PBEsol gives monoclinic BaCuBSe3 (space group C2/m, No. 12) (remark: doubtful) a mean electronic relative permittivity of 8.514 and a long-wavelength refractive index (mean over directions) of 2.918.
AM05 predicts that monoclinic Cs3KAu2Bi2 (space group Pm, No. 6) has an energy of mixing from Cs2AuBi and K2AuBi in the Cmcm structure of 6.810 meV/atom.
BEEF-vdW predicts that Cs2TlGaCl6 (space group Fm-3m) has a formation energy of -1.63 eV per atom.
HSE06+BSE predicts that orthorhombic Cl (space group Cmce, No. 64) (at p = 2 GPa) has a binding energy of the lowest direct exciton of 2.363 eV and an energy of the lowest bright exciton of 3.524 eV.
BLYP gives tetragonal LaAgO (space group P4/nmm, No. 129) a volume of 22.9 Å³ per atom.
r²SCAN predicts that Mo8CrW (space group P-1) has a volume of 15.3 Å³ per atom.
r²SCAN predicts that TiIrCu2 (space group P4/mmm) has a resistivity times mean free path, ρλ (in the basal plane) of 8.139 10⁻¹⁶ Ω m² and a resistivity times mean free path, ρλ (along c) of 23.30 10⁻¹⁶ Ω m².
r²SCAN predicts that Cs3RbPd2Te3Se (space group P1) has a hole mass (harmonic mean over directions) of 1.157 m_e, a highest zone-centre vibration of the computed cell of 198.5 cm⁻¹ and an energy of mixing from Cs3RbPd2Te4 and Cs3RbPd2Se4 in the C2 structure of 8.163 meV/atom.
MS-PBEl predicts that tetragonal HfNbRuZn (space group I4/mmm, No. 139) has a formation energy of -0.27 eV per atom.
WC predicts that cubic Hf2RuRh (space group Fm-3m, No. 225) has a density of states within about 0.2 eV of the Fermi level of 0.763 states/eV per atom and a mean Fermi velocity of 4.006 10⁵ m/s.
HSE12s predicts that monoclinic AgGeSeS2 (space group C2/m, No. 12) (biaxially strained by +1.5% in the (001) plane) has a theoretical band gap of 0.00 eV.
HLE16 predicts that tetragonal AgZn2AlO4 (space group I-42m, No. 121) (remark: doubtful) has a hole mass (harmonic mean over directions) of 2.505 m_e.
HSE06 predicts that CsCuSe (space group Cmcm) (remark: without LO-TO splitting) has a highest zone-center phonon of 325 cm⁻¹.
vdW-DF2 gives orthorhombic ScGaAl2N4 (space group Pmm2, No. 25) (biaxially strained by +3% in the (001) plane) an energy relative to the unstrained cell of 13.58 meV/atom and a mean in-plane stress, positive in tension of 5.676 GPa.
MACE-MPA-0 (machine-learned potential) gives monoclinic Rb2BaSn2Te4 (space group C2/m, No. 12) (lattice fixed to that of Cs2BaSn2Te4) (remark: without LO-TO splitting) a highest zone-center phonon of 155 cm⁻¹.
HSE06+D3 gives hexagonal PCl3 (space group P63, No. 173) (at p = 1.5 GPa) a theoretical smallest direct gap of 5.063 eV.